First-principles data

compound	system	method	remark	¹⁷O QCC (C_Q) [MHz]	EFG tensor asymmetry
amorphous In-Ga-Zn oxide (In:Ga:Zn = 1:4:1)	O atom (bonded to 2 Ga and 1 Zn; 3.12 Å from the defect) at an O vacancy (charge +2; the missing O was bonded to 1 Ga and 2 Zn; nearest metals Ga at 2.2 Å, Zn at 2.4 Å, Zn at 2.6 Å, Ga at 3.2 Å and Ga at 3.5 Å)	DFT-r2SCAN	such values missed their lab check; a learned potential made the glass; includes a lasting rearrangement of the glass	6.61	0.29